Calculated properties

## rhombohedral LaZnAsN (No. 160), (11-20)-oriented surface, 5.9 Å film
GGA-PBEsol results
surface energy: 0.86 J m⁻²

## Sr4Zn3Si (Pmm2), Ga substituting for Zn (site 1 of 3), 1 in 12
PET-OMat-S (machine-learned potential) results
substitution energy E_sub: -0.33 eV

## tetragonal BaNiRuGe2 (No. 119), neutral Ru antisite on the Ni site (RuNi), 25-atom cell
r²SCAN results
average outward displacement of the defect's nearest neighbors: 0.016 angstrom
greatest distance moved by any host atom: 0.062 angstrom

## LuBiO4 (P2/c), (010) surface, 10.8 Å film
r2SCAN+SOC results
remark: doubtful: the cells may differ in a second way, such as a distortion that only some of them made, so their differences needn't come from the stated change
ionization energy: 7.35 eV

## IrSnSe (P21/c), (010) surface, 9.5 Å film
r²SCAN results
surface energy: 1.18 J m⁻²

## orthorhombic CuSn2 (No. 62), (100)-oriented surface, 5.3 Å film
r²SCAN results
remark: doubtful
DOS near EF (about ±0.2 eV): 0.531 states/eV per atom

## monoclinic Y3Pd2Si3 (No. 11)
r²SCAN results
unit-cell edge length a: 4.255 angstrom
length of lattice vector b: 14.19 angstrom
c-axis lattice parameter: 5.623 angstrom

## hexagonal Sc2ZrS3 (No. 194), neutral S self-interstitial (S_i), 36-atom cell
LDA results
DOS near EF (about ±0.4 eV): 0.511 states/eV per atom